Computed values

Q: What does DFT (r2SCAN) give for AlZnAu2La(100) surface (I-4m2) (8.4 Å film)?
A: The average nearest-neighbor distance ⟨dNN⟩ is 2.668 Å, the slab thickness between the outermost nuclei is 6.400 Å and the shortest nearest-neighbor distance is 2.506 Å.

Q: What does HSE06+D3 give for a two-dimensional (2D) nanosheet of Zr3S5Te (P31m) (2 layers)?
A: The average nearest-neighbor distance ⟨dNN⟩ is 2.593 Å, the thickness excluding van der Waals radii is 9.691 Å and the mean interlayer spacing ⟨d⟩ is 6.382 Å.